crystal & method & remark & result \\
\hline
gas-phase reaction Se(NHtBu)2 → Se(NH2)(NHtBu) + Me2C=CH2 & CCSD(T)//PBE0-D3(BJ) & not checked against measurements & enthalpy change of the reaction at 298 K 74.3 kJ/mol \\
gas-phase reaction SiCl3(NEt2) → SiCl3(NHEt) + C2H4 & ωB97M(2)//PBE0-D3(BJ) & not checked against measurements & enthalpy change of the reaction at 298 K 77.7 kJ/mol \\
gas-phase reaction Te(NEt2)2 + NH3 → Te(NH2)(NEt2) + HNEt2 & PBE0-D3(BJ) & not checked against measurements & enthalpy change of the reaction at 298 K 5.6 kJ/mol; reaction entropy change at 298 K, 1 bar 40 J/(mol K) \\
the gas-phase oxidative addition Ru(CO)3 + SiH2Cl2 → RuH(SiHCl2)(CO)3 & ωB97M-V//ωB97X-D3(BJ) & this method missed its lab check on transition metals' reaction enthalpies & ΔH of reaction at 298 K -195.3 kJ/mol; ΔGr at 1 bar and 100 °C -127.8 kJ/mol; ΔGr at 1 bar and 200 °C -109.1 kJ/mol; ΔGr at 1 bar and 300 °C -90.5 kJ/mol; ΔGr at 1 bar and 400 °C -72.1 kJ/mol \\